Simulation summary

[PBE0-D3(BJ)/SMD//B3LYP-D4] Ge-Si bond oxidation by H2O2(aq) (SiGe under native oxide, cluster model Ge(OSiH3)3-SiH3), 3 further explicit waters, etchant at 1 mol/L, multistep oxidation (remark: this method missed its lab check; in ωB97M-V/SMD it lies below a neighboring minimum, so is no barrier from that side): G_rel of the Si–O bond-forming, H-transfer transition state TS1 (25 °C, zero at separated reactants) = 57.0 kJ mol⁻¹
[r2SCAN+rVV10] HfF4(100), reaction HfI* + F* + SiI4(g) → HfI2* + SiFI3(g) at a top Hf atom (originally bonded to 6 F), 1.52 nm² cell (remark: not checked against measurements; a state may be metastable): ligand-uptake reaction energy = -0.11 eV
[r2SCAN-D4//ωB97X-D3(BJ)] electron-induced heterolysis Zn(O2CH)2 → Zn(O2CH)⁺ + O2CH⁻ in the gas phase (remark: not checked against measurements): thermodynamic threshold (T = 0 K) = 9.41 eV
[HSE06 on r2SCAN geometries] InGaZnO4 in the amorphous phase, In atom (neighbours O at 2.05, 2.07, 2.10, 2.28 and 2.48 Å; nearest metal Zn at 3.26 Å; 3.89 Å from the defect) at an O vacancy (charge +1; the missing O was bonded to 1 Ga and 3 Zn; nearest metals Zn at 1.8 Å, Zn at 1.9 Å, Zn at 2.6 Å, Ga at 3.0 Å and In at 3.4 Å) (remark: a learned potential made the glass; this form is never the stable one in HSE06): integrated s spin density within the atom's PAW sphere = 0.002 electrons, p-orbital spin population in the atom's PAW sphere = -0.001 electrons, d spin density integrated over the atom's PAW sphere = 0.000 electrons
[PBE0-D3(BJ)] the gas-phase reaction TiCl(OMe)3 → TiCl(OMe)2 + OMe (remark: not checked against measurements): bond dissociation enthalpy, ΔH_298 = 371.7 kJ mol⁻¹, reaction entropy ΔS_r (298 K, 1 bar) = 183 J/(mol K)
[ωB97X-D3(BJ)] gaseous HCS⁺, singlet, cation of: thioformyl radical: R_C–S = 1.464 Å, R_C–H = 1.085 Å, bond angle ∠(H–C–S) = 180 degrees
[LAK on r2SCAN geometries] InGaZnO4 (space group R3m) doped with 3.1×10²¹ cm⁻³ Zr on 25% of the In sites, crystal with Ga and Zn in separate layers, periodic array of neutral dopants, at the undoped r2SCAN lattice, no spin-orbit coupling (remark: not checked against measurements): free-electron-to-donor ratio n/N_D = 1
[harmonic transition-state theory on r2SCAN+rVV10//rev-vdW-DF2] the reaction Mo(C6H6)(NH3)* → Mo(C6H6)(NH2)* + H* on Mo/N-terminated β-Mo2N(001) (remark: the same calculation in rev-vdW-DF2 missed its lab check on barriers): common logarithm of the rate constant of the back reaction in s⁻¹ per site, at 300 °C and unit coverages = -1.0
[PBEsol on r2SCAN geometries] a-HfO2 between two Ti3AlC(001) contacts, O vacancy (1.8 Å into the amorphous HfO2 from the electrode's outer plane; nearest its centre are Al at 1.7 Å, Hf at 2.1 Å and Hf at 2.2 Å) in a stack (remark: atoms' shifts narrowly missed their lab check; one small model of the interface; the stack's own moments are left out): initial-state contribution to the defect-induced Ti 2p binding-energy shift of an atom 2.9 Å from the defect's center = 0.01 eV, initial-state contribution to the defect-induced O 1s binding-energy shift of an atom 3.1 Å from the defect's center = 0.04 eV, initial-state O 1s core-electron binding energy shift (ΔCEBE) induced by the defect on one atom lying 3.2 Å from its centre, the lower in value of 2 classes at that radius = -0.04 eV, initial-state O 1s BE shift due to the defect for the atom with the higher of 2 distinct values 3.2 Å from its center = 0.07 eV, initial-state contribution to the defect-induced O 1s binding-energy shift of an atom 3.3 Å from the defect's center = -0.02 eV, initial-state contribution to the defect-induced Ti 2p binding-energy shift of an atom 3.4 Å from the defect's center = 0.02 eV
[optB88-vdW//rev-vdW-DF2] AlH2(N(CH3)3) adsorbed on Al-terminated θ-CuAl2(001) (remark: the same calculation in rev-vdW-DF2 missed its lab check): formation energy relative to Al(s), CH4(g), NH3(g) and H2(g) = 1.11 eV
[r²SCAN] Ru (No. 194), Te_Ru at the unstable stacking fault along the 1/3[-12-10] slip path on (10-10) (remark: not checked against measurements): ΔE_seg (site adjacent to the fault plane, nearest position, negative = segregation favored) = -0.930 eV
[HSE06 on r2SCAN geometries] amorphous indium-gallium oxide (3:1 In:Ga), O atom (bonded to 2 In and 2 Ga; to 2 In and 1 Ga without the defect; 2.46 Å from the defect) at an O vacancy holding one H (charge -1; as H on metal; the missing O was bonded to 1 In and 2 Ga; nearest metals Ga at 1.7 Å, Ga at 1.9 Å, In at 2.0 Å, In at 3.2 Å and Ga at 3.2 Å) (remark: such values missed their lab check; a learned potential made the glass; it may ionize in a larger cell; metals trap two of the electrons, and in HSE06 such forms are almost never as stable as charge +1): NQCC C_Q for ¹⁷O = -2.93 MHz
[scalar-relativistic Hartree-Fock] an isolated pair of neutral He and Al atoms, lowest electronic state found, head-on collision, by centre-of-mass energy (remark: not checked against measurements): internuclear separation at closest approach for E = 1 eV = 1.756 Å, internuclear separation at closest approach for E = 3 eV = 1.330 Å, internuclear separation at closest approach for E = 10 eV = 1.009 Å, internuclear separation at closest approach for E = 30 eV = 0.767 Å, internuclear separation at closest approach for E = 100 eV = 0.518 Å, internuclear separation at closest approach for E = 300 eV = 0.3011 Å
[LDA] bilayer of MoSSe (S-Mo-Se from the bottom) on MoSSe (Se-Mo-S from the bottom) in AbA AbA stacking, sites lettered from the bottom, anions in capitals (remark: not checked against measurements): ΔE_tot w.r.t. AbA BcB stacking = 77.57 meV per unit cell, interlayer distance between facing atomic planes = 3.634 Å
[RPBE//rev-vdW-DF2] the reaction [CH3][N]1[Si]2[N]([CH3])[C]12[CH3]* → cyclo[C(CH3)(NCH3)N(CH3)Si]* on Ir(111) (remark: only an estimate, as no saddle converged; further bonds break past the saddle): activation energy from the adsorbed reactant = 1.42 eV
[rev-vdW-DF2//r2SCAN+rVV10] amorphous Si3N4 with 4.3 NH2 and 4.3 NH per nm², reaction C5H7O2* + H2 → Hacac + H* at a full inhibitor layer of acetylacetone (enol) (bound by Hacac + NH2* → C5H7O2* + NH3; 3.4 per nm²), 1.16 nm² cell (remark: r2SCAN+rVV10 missed its lab check on layers' densities and losses; a higher saddle may lie on the way; its edge-sharing tetrahedra may be unusually reactive; one patch of a glass that a learned potential made; the slab has a lower form): energy barrier with respect to the adsorbed state = 1.98 eV, energy of the transition state with respect to the separated reactants = 1.89 eV
[HSE06] wurtzite GaN (No. 186), point defect Pt_Ga, net spin 2 μB at charge -1 and 1 μB at charge -2 (remark: such values missed their lab check): spectral width of the emission at T = 0 K (h⁺ capture, initial q = -2) = 0.34 eV
[HSE06-D3(BJ)//r2SCAN+rVV10] bare InN(10-10), reaction Al(CH3)3(g) → Al(CH3)2* + CH3* (dissociative adsorption; Al(CH3)2 goes to the N atom and CH3 to the In atom) at two bonded surface atoms (bare In and bare N), 1.61 nm² cell (remark: not checked against measurements): adsorption energy of the reactant before it reacts (negative values mean binding) = -2.60 eV, E(product) − E(separated reactants) = -3.10 eV
[HSE06-D3(BJ)//r2SCAN+rVV10] chlorinated (-111)-oriented slab of monoclinic HfO2 with 9.2 × 10¹⁴ chlorine atoms per cm², reaction Hf(Me2amd)2* + Cl* + H(Me2amd)(g) → Hf(Me2amd)3* + HCl(g) (Me2amd = N,N'-dimethylacetamidinate) at a top Hf atom (originally bonded to 4 O and 3 Cl), 1.31 nm² cell (remark: not checked against measurements; includes the strain of a crowded layer; may include a rearrangement of the surface): ligand-uptake reaction energy = 0.52 eV
[optB88-vdW//rev-vdW-DF2] dissociation of Co(acac)2* into Co(acac)* and acac* on the Co(0001) surface, acac: acetylacetonate (remark: the same calculation in rev-vdW-DF2 missed its lab check; it probably has a faster way to split; only an estimate, as no saddle converged): activation energy from the adsorbed reactant = 1.38 eV, E_TS relative to the gas-phase reactant = -1.13 eV
[r²SCAN] Al1 Sb1 (No. 216), Mn_Al at the ISF on the (111) plane, charge -1: μ(Mn) at the nearest site to the fault plane = 4.48 μB, μ(Mn) far from the fault = 4.47 μB
[r2SCAN + transition-state theory with a kT/h prefactor] an O vacancy near the interface of SiO2 on the polar faces of 4H-SiC, 0.4 Å into the amorphous SiO2 from interface 2, the C face, (000-1), of 4H-SiC against SiO2, total charge 0, reaction: Si-C + H2O → Si-OH + H-C (remark: one path at one site in one model; not checked against measurements): log10(k_f/s⁻¹) with zero-point energy correction at 125 °C = 10.1, log10(k_f/s⁻¹) with zero-point energy correction at 400 °C = 11.5, log10 of the reverse-reaction rate per second with zero-point vibrational energy correction, 125 °C = -27.0, log10 of the reverse-reaction rate per second with zero-point vibrational energy correction, 400 °C = -10.5
[RPBE//PBE0-D3(BJ)] gas-phase reaction AlHBr2 → AlBr + HBr (remark: the same calculation in ωB97M-V missed its lab check): reaction enthalpy Δ_rH at T = 298 K = 184.9 kJ mol⁻¹
[PBE0-D3(BJ)/SMD//B3LYP-D4 with 12 explicit outer waters] aqueous-phase H⁺ dissociation step from C10H15N2O8⁻ to C10H14N2O8²⁻, ligand, in any protonation state: ethylenediaminetetraacetate (remark: the method's mean absolute error on like measurements is 1.6 log units): acid dissociation constant (pKa) at 25 °C = 3.2
[rev-vdW-DF2] HfCl4 adsorbed on bare IrO2(110), coverage 0.83 per nm², reacted: split into HfCl3 (on Ir and O) and Cl (on Ir), 1 Hf-Cl bond opened (remark: the same calculation in r2SCAN+rVV10 missed its lab check; the thin slab distorts; other products may be lower): E_ads for reactive adsorption from the gas phase (negative if exothermic) = -5.15 eV
[HSE06] low quartz (SiO2), (F_i + H_i) complex, charge +1, spin 1/2, about C1 symmetry, nucleus: O with 2 Si at 1.69 to 1.81 Å, with the most spin (remark: HSE06, which gave the structure, may spread the hole too far): oxygen-17 hyperfine interaction tensor eigenvalue closest to zero = 73.8 MHz, ¹⁷O HFC principal value A_ii (second largest in magnitude) = 74.1 MHz, principal component of A(¹⁷O) with the largest absolute value = -303 MHz, core contribution to the ¹⁷O Fermi contact term = 105 MHz
[PW6B95-D3(BJ)//ωB97X-D3(BJ)] the gas-phase abstraction MoO2I2 + SiCl3 → MoO2I + SiCl3I (remark: the same calculation in ωB97M-V missed its lab check on activation energies; part of the path wasn't followed, so the barrier may be higher): transition-state enthalpy at 298 K (relative to the separated reactants, doublet path) = -13.0 kJ/mol
[RPBE-D3//r2SCAN+rVV10] SiHCl3 adsorbed on Si(100)-(2×1), with one Cl on each dimer atom, coverage 0.85 per nm², intact (remark: not checked against measurements): adsorption energy, negative when adsorption is favourable = -0.24 eV
[LDA] (Gd, Ta) co-doped monoclinic HfO2 (P21/c) with 12.5% Gd and 12.5% Ta on the cation sites, stress-free, one quasi-random Hf24Gd4Ta4O64 cell (remark: not checked against measurements): shortest cell edge in the pseudocubic setting = 5.072 Å, median of the three pseudocubic lattice parameters = 5.180 Å, longest pseudocubic lattice constant = 5.222 Å
[ωB97X-D3(BJ)] gaseous ZnF(acac)⁻, doublet, anion of: (acetylacetonato)fluorozinc: energy of zero-point vibrations = 3.043 eV
[HSE06 + Boltzmann transport with a constant mean free path] Ca1 In2 Ni1 (No. 63), r2SCAN structure, axes a < c < b (remark: not checked against measurements): transverse ordinary magnetoresistance Δρ/ρ_0 (three-axis mean, B × mean free path = 100 T·nm) = 2.5 %, transverse ordinary magnetoresistance Δρ/ρ_0 (three-axis mean, B × mean free path = 1000 T·nm) = 53 %, three-axis-averaged longitudinal orbital magnetoresistance at Bλ = 100 T·nm = 0.82 %, three-axis-averaged longitudinal orbital magnetoresistance at Bλ = 1000 T·nm = 19 %
[CCSD(T)//ωB97X-D3(BJ)] gaseous MoClBr2, name: dibromochloromolybdenum (remark: not checked against measurements): VIE = 8.85 eV, adiabatic ionization energy = 8.74 eV, vertical electron affinity EA_v = 1.98 eV, adiabatic electron affinity (EA_a) = 2.65 eV, vertical electron detachment energy of the anion = 3.17 eV